Calculated properties

* saturated AlN(10-10) with one Al–OH bond per topmost Al and one N–H bond per topmost N, band of the Al-O stretch of OH bonded to Al and Hf (one mode per cell) at the reacting site after the step O-H* + HfCl4 → O-HfCl3* + HCl, cell area 0.9 nm²: rev-vdW-DF2 (remark: not checked against measurements; the product may have lower forms) out-of-plane IR intensity per cell 6.8 km/mol
* OH-terminated α-cristobalite SiO2(101) with 4.9 single Si-OH groups per nm², band of the bend of OH bonded to Si (mixed with the Si-O stretch of OH bonded to Si; motion of the slab's own bonds; the lower in wavenumber of 2 such; 2 modes per cell) at the reacting site before the step O-Hf(C5H5)(OH)2* + H2O → O-Hf(OH)3* + CpH (earlier: HfCp(NMe2)3 binds at O-H and loses NMe2 as HNMe2, then H2O replaces the grafted group's NMe2 with OH, releasing HNMe2 (twice)), cell area 1.6 nm²: DFT-PBEsol (remark: not checked against measurements; rough, from few k-points) IIR per cell (in-plane, x + y) 100 km/mol
* Si0.5Ge0.5(100), with OH on each dimer's Si and H on its Ge, on alternate sides of the row, band of the bend of GeH bonded to three Si (2 modes per cell) at the reacting site before the step O-H* + SiMe3(NMe2) → O-SiMe3* + HNMe2, 1.2 nm² cell: r2SCAN+rVV10 (remark: not checked against measurements; one random arrangement of the alloy) out-of-plane IR intensity per cell 0.9 km/mol
* amorphous InGaZnO4 with 6.9 OH per nm², band of the Ga-O stretch of OH bonded to Ga (the higher in wavenumber of 2 such; one mode per cell) at the reacting site before the step O-ZrCl3* + H2O → O-ZrCl2(OH)* + HCl (earlier: ZrCl4 binds at O-H and loses Cl as HCl), 1.2 nm² cell: rev-vdW-DF2 (remark: not checked against measurements; one small patch, and a learned potential made the glass; other bonds also changed, which the equation doesn't show) out-of-plane IR intensity per cell 4.3 km/mol
* β-Si3N4(0001) with 6.0 NH2 and 6.0 NH per nm², band of the wag of NH2 bonded to Hf (mixed with the torsion of NH2 bonded to Hf; one mode per cell) at the reacting site after the step N-HfCl2(NH2)* + NH3 → N-HfCl(NH2)2* + HCl (earlier: HfCl4 binds at N-H and loses Cl as HCl, then NH3 replaces the grafted group's Cl with NH2, releasing HCl), 1.5 nm² cell: r2SCAN+rVV10 (remark: not checked against measurements; the product may have lower forms; less sure, as it couples to atoms that were held) out-of-plane IR intensity per cell 24 km/mol
* Si(001)-2×1 surface without adsorbates, band of the bend of GeH bonded to three Si (2 modes per cell) at the reacting site after the step SiH4(g) → SiH3* + H* (at neighbouring atoms of two dimers in one row (bare Ge and bare Ge)), cell area 2.4 nm²: rev-vdW-DF2 (remark: not checked against measurements; the product may have lower forms) out-of-plane IR intensity per cell 0.0 km/mol
* clean Si0.25Ge0.75(001)(2×1), band of the wag of AsH2 bonded to Si (one mode per cell) at the reacting site after the step AsH3(g) → AsH2* + H* (at the two atoms of one dimer (bare Si and bare Si)), cell area 2.5 nm²: r2SCAN+rVV10 (remark: not checked against measurements; the product may have lower forms) out-of-plane IR intensity per cell 5.1 km/mol
* hydroxyl-covered (0001) facet of hexagonal-phase La2O3 (10.0 OH/nm²), band of the La-O stretch of OH bonded to two La and Mo (mixed with the antisymmetric La-O stretch of O bonded to three La and Mo; one mode per cell) at the reacting site after the step O-H* + MoO2Cl2 → O-MoO2Cl* + HCl, cell area 1.2 nm²: r2SCAN+rVV10 (remark: not checked against measurements; one of several forms of this termination; the product may have lower forms) out-of-plane IR intensity per cell 11 km/mol
* OH-terminated α-Al2O3(0001) with 15.3 bridging OH nm⁻², band of the scissor of CH2 bonded to two C (mixed with the antisymmetric deformation of CH3 bonded to C; one mode per cell) at the reacting site after the step O-H* + Si(nPr)Cl3 → O-Si(nPr)Cl2* + HCl, cell area 1.4 nm²: DFT-PBEsol (remark: not checked against measurements; the product may have lower forms) out-of-plane IR intensity per cell 0.1 km/mol
* hydroxylated monoclinic HfO2(001), with 7.6 bridging OH per nm², band of the skeletal bend at Hf bonded to six O (mixed with the Mo-O stretch of O bonded to two Hf and Mo; skeletal bend at Mo bonded to Cl and five O; one mode per cell) at the reacting site before the step O-H* + O-MoO2Cl* → (O)2MoO2* + HCl (earlier: MoO2Cl2 binds at O-H and loses Cl as HCl), 1.1 nm² cell: r2SCAN+rVV10 (remark: not checked against measurements; less sure, as it couples to atoms that were held) out-of-plane IR intensity per cell 26 km/mol
* bare ruthenium (0001) substrate, band of the bend of CH bonded to two C and Ru (mixed with the C-C stretch of CH3 bonded to C; the 2nd highest in wavenumber of 4 such; 2 modes per cell) at the reacting site after the step Cu(acac)2 → Cu(acac)* + acac*, cell area 1.0 nm²: r2SCAN+rVV10 (remark: not checked against measurements; the product may have lower forms) out-of-plane IR intensity per cell 1.1 km/mol
* bare iridium (111) substrate, band of the Ir-C stretch of CH2 bonded to C and Ir (one mode per cell) at the reacting site before the step ZnEt* → Zn* + Et* (earlier: ZnEt2 dissociates at its bond to Et), cell area 1.0 nm²: DFT-PBEsol (remark: not checked against measurements) out-of-plane IR intensity per cell 0.1 km/mol